DFT results

the gas-phase oxidative addition Ir(CH2CHCH2)(CO)2 + SiH2Cl2 → IrH(CH2CHCH2)(SiHCl2)(CO)2 by ωB97X-D3(BJ) → ΔS_r(T = 298 K, P = 1 bar) -173.7 J/(mol K), ΔZPE of reaction 6.7 kJ mol⁻¹
reaction SiCl(CH3)3(g) + SiH4(g) → CH3Si(CH3)2SiH3(g) + HCl(g) by ωB97X-D3(BJ) → ΔS_r(T = 298 K, P = 1 bar) 11.0 J/(mol K), ΔZPE of reaction -3.5 kJ mol⁻¹
gas-phase reaction Ni(tmeda)Cl2 + AlH3 → NiH(tmeda)Cl + AlH2Cl, tmeda: tetramethylethylenediamine by ωB97X-D3(BJ) (remark: a ground state's spin is unsure) → ΔS_r(T = 298 K, P = 1 bar) 23.0 J/(mol K), ΔZPE of reaction 2.0 kJ mol⁻¹
reaction GeCl4(g) + SiHCl3(g) → GeCl3SiCl3(g) + HCl(g) by ωB97X-D3(BJ) → ΔS_r(T = 298 K, P = 1 bar) -8.5 J/(mol K), ΔZPE of reaction -6.4 kJ mol⁻¹
Rh(CH2CHCH2)(CO)2 + HCl → RhH(CH2CHCH2)Cl(CO)2 (gas phase, oxidative addition) by ωB97X-D3(BJ) (remark: the path may end in a higher isomer of the product) → ΔS_r(T = 298 K, P = 1 bar) -153.2 J/(mol K), ΔZPE of reaction 12.2 kJ mol⁻¹
Pt(CH3)2 + H2O → PtH(CH3)2(OH) (gas phase, oxidative addition) by ωB97X-D3(BJ) → ΔS_r(T = 298 K, P = 1 bar) -140.2 J/(mol K), ΔZPE of reaction 6.9 kJ mol⁻¹
RhCl3 + NH3 → RhH(NH2)Cl3 (gas phase, oxidative addition) by ωB97X-D3(BJ) (remark: a ground state's spin is unsure; a species has a lower, rearranged form) → ΔS_r(T = 298 K, P = 1 bar) -139.5 J/(mol K), ΔZPE of reaction -1.7 kJ mol⁻¹
bimolecular gas-phase addition step CH3OH + MoO2F2 → Mo(OHCH2O)(OH)F2 by ωB97X-D3(BJ) → ΔS_r(T = 298 K, P = 1 bar) -147.2 J/(mol K), ΔZPE of reaction 7.6 kJ mol⁻¹
reaction of ZrCl4 with H2O2 to form Zr(OOH)Cl3 and HCl in the gas phase by ωB97X-D3(BJ) → ΔS_r(T = 298 K, P = 1 bar) -1.8 J/(mol K), ΔZPE of reaction -9.0 kJ mol⁻¹
the gas-phase ligand exchange WO2Cl2 + SiH3N(CH3)2 → WO2(N(CH3)2)Cl + SiH3Cl by ωB97X-D3(BJ) → ΔS_r(T = 298 K, P = 1 bar) -10.7 J/(mol K), ΔZPE of reaction 0.2 kJ mol⁻¹
the gas-phase reaction Si(CH3)3(OCH3) + cyclo[OSiH2OSiH2OSiH2OSiH2] → Si(CH3)3(OSiH2OSiH2OSiH2OSiH2OCH3), second reactant: a molecular model of a siloxane ring of four Si; surface modeled: silica by ωB97X-D3(BJ) → ΔS_r(T = 298 K, P = 1 bar) -176.4 J/(mol K), ΔZPE of reaction 5.1 kJ mol⁻¹
gas-phase reaction WCl5 + Si(NH2)3 → WCl4 + SiCl(NH2)3, second reactant: a molecular model of a K centre, which is a threefold Si with an unpaired electron; surface modeled: silicon nitride by ωB97X-D3(BJ) (remark: the pair has a much lower bound form, so the molecule may stay on the site instead) → ΔS_r(T = 298 K, P = 1 bar) -4.5 J/(mol K), ΔZPE of reaction 4.4 kJ mol⁻¹